compound  symmetry  functional  direction-averaged hole mass [m_0]  experiment
As2Mg2Zn  #156  r²SCAN+rVV10, without spin-orbit coupling, averaged at 300 K, over all directions  0.42  -
As2BaO8Pt  #12  r²SCAN, averaged at 300 K, over all directions  2.42  -
ordered Mg0.5Hg0.5S  #115  r²SCAN, averaged at 300 K, over all directions  1.03  -
LaRbS4Si  #62  r²SCAN, averaged at 300 K, over all directions  0.99  -
2H β-CCuNS  -  r²SCAN, averaged at 300 K, over all directions  1.06  -
cubic BaZrO3  Pm-3m  r²SCAN+rVV10, averaged at 300 K  2.00  -
Cu2S2SiTe2Zn  #5  r²SCAN, averaged at 300 K, over all directions  0.99  -
NaAlMo2O8  C2/c  r²SCAN+rVV10, averaged at 300 K  6.61  -
Ge3P4  #215  r²SCAN+rVV10, averaged at 300 K  0.38  -
B2C6Ca  #38  r²SCAN, averaged at 300 K, over all directions  0.18  -
PS4Sc  #2  r²SCAN+rVV10, without spin-orbit coupling, averaged at 300 K, over all directions  1.49  -
Ho6O12Os  #148  r²SCAN+rVV10, without spin-orbit coupling, averaged at 300 K, over all directions  4.62  -
In2AlN3  Cmc21  r²SCAN, averaged at 300 K, over all directions  1.81  -
Ba4CdO16Sn11  #6  r²SCAN, without spin-orbit coupling, averaged at 300 K, over all directions  1.02  -
cubic SZn  -  r²SCAN+rVV10, averaged at 300 K  0.74  hole mass 0.59 m_e (zincblende, 300 K)
KHoS2  R-3m  r²SCAN, averaged at 300 K, over all directions  0.86  -